| Compound | Case | Method | Remark | Result |
|---|---|---|---|---|
| clean ZrN(100) surface with an adsorbed Sb_6 cluster | most stable isomer lying flat on the surface | r²SCAN+rVV10 | the flat form isn't level | shortest Sb-Sb distance within the cluster 2.83 Å; shortest distance to a surface N atom 2.18 Å; net Bader charge on the cluster -2.25 e; net Hirshfeld spin moment on the cluster 0.0 μB; adhesion energy against the free cluster frozen in this shape (positive if bound) 12.41 eV |
| adsorbed Sb3 cluster on otherwise adsorbate-free wurtzite ZnO(10-10) | most stable isomer lying flat on the surface | r²SCAN+rVV10 | - | shortest Sb-Sb distance within the cluster 2.81 Å; shortest distance to a surface O atom 2.07 Å; net Bader charge on the cluster 0.72 e; net Hirshfeld spin moment on the cluster 0.6 μB; adhesion energy against the free cluster frozen in this shape (positive if bound) 3.37 eV |